DFT results

Task: estimate the r2SCAN result for an O atom (bonded to 2 In and 1 Zn at 1.86 to 2.06 Å) in InGaZnO₄ in a low-density amorphous state at 5.24 g/cm³ (quenched sample no. 1, free of defects) (remark: such values missed their lab check; a learned potential made the glass).
Answer: electric quadrupole coupling constant C_Q of the O-17 nucleus 3.05 MHz and EFG tensor asymmetry 0.47